DFT results

| Formula | Space group | Method | Result |
|---|---|---|---|
| LiPt | P-6m2 | r2SCAN meta-GGA | ε_2^inter(0.5 eV) 26; ε_2^inter(0.75 eV) 22; ε_2^inter(1 eV) 15; ε_2^inter(1.25 eV) 11; ε_2^inter(1.5 eV) 9.2; ε_2^inter(2 eV) 6.3 |
| Mg3Ni4Ga2 | C2/m | r2SCAN meta-GGA | second-order elastic constant C46 13.4 GPa |
| UWB4 | Pbam | r2SCAN meta-GGA | mean Bader atomic volume of uranium 17.1 Å³; mean Bader atomic volume of tungsten 13.2 Å³; mean Bader atomic volume of boron 8.3 Å³ |
| Li3UTe4 | P2/c | r2SCAN+rVV10 | E(VB) − E(VB−1) in the spin channel of the valence-band maximum 0.00 eV |